[HSE06 ΔSCF on r2SCAN+rVV10 geometries] hydroxylated (-111) surface of monoclinic HfO2 with 2.3 terminal and 2.3 bridging OH groups per nm², Ni atom (in C3NiO3; bonded to 3 C, and to O of the surface) of the adsorbed product of the step Ni(CO)4 → Ni(CO)3* + CO, 0.76 nm⁻² coverage (remark: not checked against measurements; the product may have lower forms; less sure for a transition metal in a compound): Ni 2p3/2 XPS peak shift in binding energy, referenced to Ni with 4 bonded C neighbours in Ni(CO)4 vapour = -1.95 eV
[PBEsol ΔSCF on r2SCAN+rVV10 geometries] clean NiSi(010) slab (Miller indices referred to the Pnma cell with b shortest), surface Ni atom (bonded to H and 4 Si, and to B of the adsorbate; 0.2 Å above the adsorbate-free surface's top heavy atom) beside intact adsorbed BH3, 0.89 nm⁻² coverage (remark: its lab check passed, but had no case like this; the thin slab distorts; the surface is metastable, as it has a lower form): Ni 2p3/2 binding energy shift relative to the substrate peak = -0.61 eV
[RPBE ΔSCF on r2SCAN+rVV10 geometries] bare Ni(111), surface Ni atom (bonded to 9 Ni, and to S of the adsorbate; 0.1 Å above the adsorbate-free surface's top heavy atom; one of 2 alike) beside reacted EtSH (split into C2H5S (on Ni) and H (on Ni)), coverage 1.20 per nm² (remark: its lab check passed, but had no case like this; other products may be lower; about the mean of a spin-split line): Ni 2p3/2 binding energy shift relative to the substrate peak = -0.05 eV
[HSE06 ΔSCF on r2SCAN+rVV10 geometries] hydroxylated α-cristobalite SiO2(101) (single silanols, 4.9 OH/nm²), Ni atom (in HNiS; bonded to S, and to 2 O of the surface) of the adsorbed product of the step O-Ni(C5H5)* + H2S → O-Ni(SH)* + CpH (earlier: NiCp2 binds at O-H and loses Cp as CpH), 0.61 nm⁻² coverage (remark: not checked against measurements; the product may have lower forms; less sure, as electrons probably drifted into a level that the hole pulls down; about the mean of a spin-split line; functionals disagree widely; less sure for a transition metal in a compound): Ni 2p3/2 XPS peak shift in binding energy, referenced to Ni with 4 bonded C neighbours in Ni(CO)4 vapour = 0.40 eV